First-principles data

AlV₃O₉ [#15] was studied in r2SCAN, where its ε_elec from r2SCAN equals 3.71.
BaGa2GeSe6 [P1] was studied in r2SCAN, where its ε_elec from r2SCAN equals 6.61.
Within r2SCAN, SrSbF₅ [#57] is found to have an ε_elec from r2SCAN of 2.53.
Within r2SCAN, GST124 (GeSb₂Te₄) [#160] is found to have an ε_elec from r2SCAN of 49.43.